crystal, space group, case, method, remark, result
"SiH₄ adsorbed at the fluorinated (1̄11) face of monoclinic ZrO₂, 18.0 F per square nanometre", -, "coverage 0.75 per nm², intact", RPA@PBEsol//r²SCAN+rVV10, "not checked against measurements; the surface is metastable, as it has a lower form", adsorption energy (negative if bound) -0.22 eV
clean AlN(101̄0) surface, -, "Cl atom (bonded to Zr, and to Al of the surface; one of 4 alike) of intact adsorbed ZrCl4, coverage 1.08 per nm²", r²SCAN ΔSCF on r²SCAN+rVV10 geometries, not checked against measurements, core-level Cl 2p3/2 binding-energy shift (relative to Cl bonded to Zr in gaseous ZrCl4) -1.60 eV; initial-state part of the Cl 2p3/2 shift (relative to Cl bonded to Zr in gaseous ZrCl4) -0.42 eV; final-state (screening) part of the Cl 2p3/2 shift (relative to Cl bonded to Zr in gaseous ZrCl4) -1.18 eV
adsorbed CN on Rh(111), -, -, rev-vdW-DF2, -, net Bader charge on the adsorbate -0.58 e; work function change on adsorption (one adsorbate per 1.01 nm²) 0.23 eV; highest harmonic wavenumber of the adsorbate 1702 cm-1
alpha-quartz O₂Si, P3₂21, "Al(Si)-B(Si) complex, charge -1, spin 1/2, about C1 symmetry, nucleus: B with 4 O at 1.43 to 1.53 Å, part of the defect, 1.53 Å from the atom with the most spin", r²SCAN on HSE06 geometries, "HSE06, which gave the structure, may spread the hole too far; in a test radical the isotropic part was over 25% off the all-electron value", isotropic ¹¹B hyperfine coupling a -18.3 MHz; axial ¹¹B hyperfine coupling b (A∥ = a + 2b) 2.73 MHz